DFT results

We ran LDA on iron tin silicide (Fe4Sn5Si3) (space group No. 5) (remark: doubtful: the average over energy may be far from the value at the Fermi level itself, and can even change the other way) and found that its density of states within about 0.4 eV of the Fermi level is 0.483 states/eV per atom. When C14H24Pb2 (space group No. 12) is calculated with r²SCAN+D3(BJ) (remark: doubtful), the hole mass (harmonic mean over directions) is 3.245 m_e. We ran LDA on ruthenium cobalt silicide (RuCoSi) (space group No. 129) and found that its density of states within about 0.2 eV of the Fermi level is 1.325 states/eV per atom and its largest spin moment on one atom is 0.000 μB. We ran PBEsol on V2CrMo intermetallic (space group No. 123) (remark: without LO-TO splitting) and found that its highest zone-center phonon is 330 cm-1. When mercury zinc sulfide (Hg3Zn2S5) (space group No. 160) is calculated with HSE06, the calculated band gap is 1.01 eV. We ran LDA on S3 Se2 Sn3 Te1 (space group No. 156) (ε_biax = +1.6% in the (0001) plane, all other strains zero) (remark: doubtful: the average over energy may be far from the value at the Fermi level itself, and can even change the other way) and found that its density of states within about 0.2 eV of the Fermi level is 0.152 states/eV per atom. When Al5As4Sb (space group I-4) is calculated with PBEsol, the lowest optical phonon at the zone centre (negative if imaginary) is 94.37 cm⁻¹, the mean electronic relative permittivity is 10.21 and the long-wavelength refractive index (mean over directions) is 3.195. We ran PBEsol on Al3 Ga3 N4 P2 (space group No. 156) and found that its formation energy is -0.66 eV/atom. When molybdenum nitride (MoN) (space group No. 62) is calculated with r2SCAN, the lattice constant a is 5.633 Å, the lattice constant b is 2.855 Å, the lattice constant c is 5.021 Å, the density is 9.043 g/cm³, the mean distance to the nearest neighbour is 2.152 Å and the shortest distance from Mo to its first shell of neighbours is 2.152 Å. When MoN (hexagonal) is measured, the density is 9.2 g/cm³ (298 K). We ran optB86b-vdW on MgSiO3 (space group P21/c) (+3% biaxial strain in the (100) plane) and found that its electron effective mass is 0.44 m_e. We ran r2SCAN on L12 AgCu3 (space group Pm-3m) and found that its longitudinal speed of sound in a polycrystal is 4.641 km/s, its transverse speed of sound in a polycrystal is 2.230 km/s and its elastic Debye temperature is 318.0 K. We ran MACE-MPA-0 (machine-learned potential) on Nb2MoRu intermetallic (space group No. 123) and found that its shear modulus (Hill average) is 93.85 GPa, its Young's modulus (Hill average) is 250.9 GPa, its elastic constant C11 is 436.2 GPa, its elastic constant C12 is 176.6 GPa, its elastic constant C13 is 155.1 GPa and its elastic constant C33 is 457.5 GPa.